Calculated properties

cubic TaFe2 (Fd-3m, No. 227) by PET-OMat-S (machine-learned potential) (remark: without LO-TO splitting) → highest zone-center phonon frequency 363 cm⁻¹
monoclinic Sc4ZrS (C2/c, No. 15) by r2SCAN → density 3.632 g/cm³, mean distance to the nearest neighbour 2.622 Å, lattice constant a 15.23 Å, lattice constant b 5.927 Å, lattice constant c 6.371 Å, β of the conventional cell 105.5 °
monoclinic In3Ga4SbAs6 (Cm, No. 8) by PET-OMat-S (machine-learned potential) → volume 27.1 Å³ per atom
Sc4BiS3 (I4/mmm) by PBEsol → formation energy -1.53 eV per atom
tetragonal Ta4VMn5 (P4/mmm, No. 123), -1% biaxial strain in the (001) plane by r2SCAN → strain normal to the (001) plane 0.537 %
monoclinic BaIn4Sb2 (C2/m, No. 12) by PET-OMAD-S (machine-learned potential) → volume 29.9 Å³ per atom
rhombohedral BeHgZn2Te4 (R3m, No. 160) by HSE06 → computed band gap 1.49 eV
monoclinic C4H9NO4Se (Pc, No. 7), at 4.5 GPa by PET-MAD-S 1.6+D3(BJ) (machine-learned potential) → volume 8.1 Å³ per atom
orthorhombic CH2ClI (Pna21, No. 33) by HSE06+D3 → computed band gap 4.80 eV
trigonal TaMoCo4 (P-3m1, No. 164) by r2SCAN → spin polarisation near the Fermi level -24.79 %, shear modulus (Hill average) 78.58 GPa, elastic constant C11 341.0 GPa, elastic constant C12 174.9 GPa, elastic constant C13 143.6 GPa, elastic constant C33 308.9 GPa
tetragonal Mg5CoNi2O8 (P4/mmm, No. 123) by AM05 (remark: not the ground state) → net magnetic moment 0.23 μB per atom
FeN3O3Br (P63mc) by HSE06+D3 (remark: doubtful) → mean electron effective mass 6.86 electron masses
rhombohedral Zr4TaC3N2 (R-3m, No. 166) by SG4 → density of states within about 0.2 eV of the Fermi level 0.232 states/eV per atom
rhombohedral ZnGa4As4S (R3m, No. 160) by PBEsol → computed band gap 0.50 eV
cubic Cs2PdF6 (Fm-3m, No. 225) by PBEsol → static dielectric constant 5.5
tetragonal Pt3AgIn2 (P4/mmm, No. 123) by WC → density of states within about 0.2 eV of the Fermi level 0.412 states/eV per atom
MnAu9Cu2 (P4/mmm) by PBEsol+SOC → net magnetic moment 0.37 μB per atom
phenanthrene (C14H10), at 3 GPa by HSE06+D3(BJ) → computed smallest direct gap 3.360 eV
rhombohedral In6GaAs7 (R3, No. 146) by r2SCAN+rVV10 → formation energy -0.37 eV per atom
monoclinic Ge5Si4C3 (Pm, No. 6) by MS2 → density of states within about 0.4 eV of the Fermi level 0.060 states/eV per atom
tetragonal NbRh (P4/mmm, No. 123) by r2SCAN → formation energy -0.46 eV per atom
AsFI2 (Cm) by rev-vdW-DF2 → bulk modulus 11 GPa
monoclinic ordered Ta1.5Nb0.5Ru (C2/m, No. 12) by HISS → density of states within about 0.4 eV of the Fermi level 0.512 states/eV per atom
monoclinic CuMgAlSe3 (Cm, No. 8) by PBEsol → mean electron effective mass 0.13 electron masses